First-principles data

crystal; space group; method; result
As2Se6S; C2/m; r2SCAN+D4; B_0 37 GPa
CuMg₂₈AuAl₂O₃₂; No. 65; r2SCANh; E_f -2.81 eV atom⁻¹
La₆Mg₂₂Al; No. 225; r²SCAN; volume 26.4 Å^3/atom
Lu(SeO₃)F; No. 11; HSE06; "theoretical lowest direct bandgap 5.64 eV; bandgap calculated with spin–orbit coupling (SOC) 5.53 eV; D_calc 5.50 g/cm^3; signed distance to the hull of all other phases (positive above) -18 meV atom⁻¹"